Calculated properties

In3Al4P3As4 in No. 160 / DFT-PBEsol / cell volume per atom 24.0 Å^3/atom
GaAl3P3As in No. 8, +2% biaxial strain in (001), no Poisson relaxation / PBEsol+D3(BJ) / effective mass of electrons 0.38 m₀
LaScBiAlO6 in R3 / DFT-PBE / cell volume per atom 13.4 Å^3/atom
ordered PbS0.5Se0.5, 2D sheet, uniaxial strain ε_xx = +2%, x ∥ shortest lattice vector / HSEsol / calculated band gap 1.53 eV
Sn2GeTe3 in P-3m1, +0.8% uniaxial strain along [1-100] / DFT-PBE / lattice parameter a 4.448 Å / unit cell dimension c 10.83 Å / calculated density 6.226 g/cm^3 / average distance from each atom to its closest neighbor 3.110 Å / shortest Te–neighbor distance in the first coordination shell 3.039 Å / longest Te–X distance (X = first-shell neighbor) 3.188 Å
BaCa2Ti3O9 in Cmmm / SevenNet-0 (machine-learned potential) / cell volume per atom 12.2 Å^3/atom
Mo-Cu compound MoCu5 in No. 182 / PET-MAD-S 1.6 (machine-learned potential) / K_0 164 GPa
Cr2SbCl in R-3m / PET-OMat-S (machine-learned potential) / cell volume per atom 21.6 Å^3/atom
SnGe3TeSe3 in No. 6, +1.6% (001) biaxial strain / optB86b-vdW (remark: doubtful) / effective mass of electrons 0.26 m₀
Ta3NbS7Se in No. 156, -3% (0001) biaxial strain / PBE+D3(BJ) (remark: doubtful) / D(E) averaged from about 0.4 eV below to about 0.4 eV above E_F 0.631 states/eV per atom
Sc2InHf2N5 in R-3m, +1% uniaxial strain along [11-20] / MACE-MPA-0 (machine-learned potential) / cell volume per atom 13.6 Å^3/atom
SiC in Fm-3m, on the lattice of GeC / PET-OMAD-S (machine-learned potential) / K_0 84 GPa [lab value: unstrained SiC (phase not stated): bulk modulus 224 GPa]
niobium vanadium oxide NbVO5 in No. 8 / PET-OMat-S+D3(BJ) (machine-learned potential) / cell volume per atom 13.5 Å^3/atom
CsTlBr2 in P-3m1 / DFT-PBE / lowest optical phonon frequency at Γ (imaginary shown as negative) 22.86 1/cm / mean clamped-ion dielectric constant 3.283 / long-wavelength index of refraction (isotropic average) 1.812 / birefringence (n_e − n_o) -0.005
ordered Sc0.5Al0.5N in No. 166, +2% (0001) biaxial strain / CHGNet 0.3.0+D3(BJ) (machine-learned potential) / cell volume per atom 9.9 Å^3/atom
zirconium nitride Zr2N in No. 136, at a pressure of 4 GPa / DFT-r2SCAN (remark: doubtful: two programs disagree under PBEsol) / cell volume per atom 15.8 Å^3/atom